DFT results

| formula | space group | system | theory | remark | result |
|---|---|---|---|---|---|
| (110)-oriented tetragonal YSc2Ir3 surface | #123 | 4.6 Å thick film | HSE06 | doubtful | electronic DOS in a window of about ±0.2 eV centered on the Fermi energy 0.232 states/eV per atom |
| tetragonal BaRuP | #129 | - | LDA | - | electronic DOS in a window of about ±0.2 eV centered on the Fermi energy 0.632 states/eV per atom |
| orthorhombic Hf3MnN | #63 | - | r2SCAN | - | electronic DOS in a window of about ±0.2 eV centered on the Fermi energy 0.756 states/eV per atom |
| TaMoO4 | Cmmm | (100) surface, 6.9 Å film | BEEF-vdW | - | electronic DOS in a window of about ±0.2 eV centered on the Fermi energy 0.679 states/eV per atom |
| (100)-oriented tetragonal MoPd8 surface | #139 | 8.2 Å thick film | PBEsol | - | electronic DOS in a window of about ±0.2 eV centered on the Fermi energy 1.205 states/eV per atom |
| (001)-oriented orthorhombic Ir6CoGa5 surface | #71 | 19.1 Å thick film | PBEsol | - | electronic DOS in a window of about ±0.2 eV centered on the Fermi energy 0.694 states/eV per atom; spin polarization near the Fermi level -35.13 %; largest local magnetic moment (spin contribution) 1.711 Bohr magnetons |
| (11-20)-oriented rhombohedral Nb2GaC surface | #166 | 9.4 Å thick film | rev-vdW-DF2 | - | electronic DOS in a window of about ±0.2 eV centered on the Fermi energy 0.605 states/eV per atom |
| ZrOsAs | P-62m | (10-10) surface, 17.0 Å film | r2SCAN | - | electronic DOS in a window of about ±0.2 eV centered on the Fermi energy 0.499 states/eV per atom |
| LaTa2Ru3 | P4/mmm | - | r2SCAN+SOC | - | electronic DOS in a window of about ±0.2 eV centered on the Fermi energy 0.634 states/eV per atom |
| (110)-oriented orthorhombic IrSi surface | - | 7.0 Å thick film | r2SCAN+D3(BJ) | - | electronic DOS in a window of about ±0.2 eV centered on the Fermi energy 0.438 states/eV per atom |
| ScRhCuSi2 | I-4m2 | (100) surface, 3.8 Å film | HISS | - | electronic DOS in a window of about ±0.2 eV centered on the Fermi energy 0.441 states/eV per atom |
| Co4CuGa5 | P4/mmm | (110) surface, 8.0 Å film | HSE06 | - | electronic DOS in a window of about ±0.2 eV centered on the Fermi energy 0.233 states/eV per atom; largest local magnetic moment (spin contribution) 1.841 Bohr magnetons |
| tetragonal ScCo2BSi | #107 | - | PBEsol | - | electronic DOS in a window of about ±0.2 eV centered on the Fermi energy 0.388 states/eV per atom |
| CrCoB | Fmmm | - | HSE12 | - | electronic DOS in a window of about ±0.2 eV centered on the Fermi energy 0.227 states/eV per atom; spin polarization near the Fermi level -14.30 %; largest local magnetic moment (spin contribution) 1.922 Bohr magnetons |
| (0001)-oriented hexagonal Mg3YZn3 surface | #176 | 9.1 Å thick film | HSE06 | doubtful | electronic DOS in a window of about ±0.2 eV centered on the Fermi energy 0.538 states/eV per atom |
| (010)-oriented orthorhombic Pt5Al surface | #65 | 11.7 Å thick film | HSE06 | doubtful | electronic DOS in a window of about ±0.2 eV centered on the Fermi energy 0.495 states/eV per atom |
| (110)-oriented tetragonal Ta3VW2 surface | #123 | 6.8 Å thick film | PBEsol | - | electronic DOS in a window of about ±0.2 eV centered on the Fermi energy 1.131 states/eV per atom |
| Sr2Ca6Ir | Fm-3m | (111) surface, 13.0 Å film | r2SCAN | doubtful | electronic DOS in a window of about ±0.2 eV centered on the Fermi energy 0.835 states/eV per atom |
| (100)-oriented tetragonal antiperovskite Cr3NAs surface | - | 5.3 Å thick film | r2SCAN | doubtful: the cells may be in different spin or electronic states, so their differences needn't come from the stated change | electronic DOS in a window of about ±0.2 eV centered on the Fermi energy 0.243 states/eV per atom; spin polarization near the Fermi level 98.51 %; largest local magnetic moment (spin contribution) 2.790 Bohr magnetons |
| (110)-oriented orthorhombic TiAu2Zn2 surface | #63 | 8.2 Å thick film | LDA | - | electronic DOS in a window of about ±0.2 eV centered on the Fermi energy 0.735 states/eV per atom |
| InPd4Sb3 | Imm2 | (010) surface, 11.2 Å film | rMS-RPBEl | - | electronic DOS in a window of about ±0.2 eV centered on the Fermi energy 0.631 states/eV per atom |
| CaMnFeSi2 | I-4m2 | - | r2SCAN | - | electronic DOS in a window of about ±0.2 eV centered on the Fermi energy 0.397 states/eV per atom; spin polarization near the Fermi level -12.51 %; largest local magnetic moment (spin contribution) 2.713 Bohr magnetons |
| La3GeS2 | Immm | - | PBEsol | - | electronic DOS in a window of about ±0.2 eV centered on the Fermi energy 0.361 states/eV per atom; arithmetic mean of the Voigt and Reuss shear moduli 42.12 GPa; Young's modulus (Voigt–Reuss–Hill average) 106.5 GPa; polycrystalline Poisson's ratio ν (Hill average) 0.265; longitudinal acoustic velocity (polycrystalline average) 4.746 km s⁻¹; polycrystalline shear wave velocity 2.686 km s⁻¹ |
| Fe7Ga3 | C2/m | - | HSE06 | - | electronic DOS in a window of about ±0.2 eV centered on the Fermi energy 0.396 states/eV per atom; spin polarization near the Fermi level -35.58 %; largest local magnetic moment (spin contribution) 2.988 Bohr magnetons |
| Ca3Zn2Si4 | C2/m | (010) surface, 8.2 Å film | LDA | - | electronic DOS in a window of about ±0.2 eV centered on the Fermi energy 0.398 states/eV per atom |
| YZnGa3 | - | (100) film, about 8 Å thick, with Al for the outermost Ga | HSE06 | doubtful | electronic DOS in a window of about ±0.2 eV centered on the Fermi energy 0.256 states/eV per atom |
| (11-20)-oriented rhombohedral IrRhCoNi surface | #160 | 7.9 Å thick film | r2SCAN | - | electronic DOS in a window of about ±0.2 eV centered on the Fermi energy 1.122 states/eV per atom; spin polarization near the Fermi level -15.23 %; largest local magnetic moment (spin contribution) 2.244 Bohr magnetons |
| orthorhombic CoZnSn | #40 | - | HSE06 | - | electronic DOS in a window of about ±0.2 eV centered on the Fermi energy 0.357 states/eV per atom |
| HfNb2P | Cmcm | - | PBEsol | - | electronic DOS in a window of about ±0.2 eV centered on the Fermi energy 0.455 states/eV per atom; arithmetic mean of the Voigt and Reuss shear moduli 97.54 GPa; Young's modulus (Voigt–Reuss–Hill average) 248.8 GPa; polycrystalline Poisson's ratio ν (Hill average) 0.275; longitudinal acoustic velocity (polycrystalline average) 5.710 km s⁻¹; polycrystalline shear wave velocity 3.179 km s⁻¹ |
| monoclinic Ca2Pt2GaSn3 | #8 | - | optPBE-vdW | - | electronic DOS in a window of about ±0.2 eV centered on the Fermi energy 0.336 states/eV per atom |
| TaPtTe5 | Cmcm | sheet, 2 layers | r2SCAN+D3(BJ) | - | electronic DOS in a window of about ±0.2 eV centered on the Fermi energy 0.237 states/eV per atom |
| monoclinic MoReS2Se2 | #6 | ultrathin sheet, 2-layer-thick film | TASK | - | electronic DOS in a window of about ±0.2 eV centered on the Fermi energy 0.494 states/eV per atom |